In experiments on SiO2 (P3221), the formation enthalpy is -217 kcal/mol, or -3.14 eV/atom (α-quartz). We ran PBEsol on alpha-quartz SiO2 [P3_221, #154] and found that its formation energy is -2.9 eV atom⁻¹.
We ran LDA on rhombohedral Al7P2As5 [R3m, #160] (+0.5% (0001) biaxial strain) and found that its calculated lowest direct band-gap energy E_dir is 1.762 eV.
We ran LDA on orthorhombic Mo3ReS8 [Imm2, #44] (under uniaxial strain of +2.4% in the [100] direction) and found that its E_strain is 5.270 meV/atom and its uniaxial normal stress (compression negative) is 3.946 GPa.
When antiperovskite MgCCo3 [Pm-3m] is calculated with PBEsol, the mean atomic volume is 10 Å³/atom.
When hexagonal NbMo3Se8 [P-6m2, #187] is calculated with rev-vdW-DF2, the mean atomic volume is 21 Å³/atom.
We ran PBE on orthorhombic Sb2GeO5 [Cmc2_1, #36] (remark: doubtful: it includes the strain energy of another functional's geometry) and found that its formation energy is -1.4 eV atom⁻¹.
We ran PBE on orthorhombic Au2Se3 [Fdd2, #43] and found that its incompressibility is 34 GPa.
When monoclinic VCuI2H [P2/m, #10] (with the lattice vectors of VCuI2F) is calculated with LDA, the highest spin moment of any atom is 1.920 μB.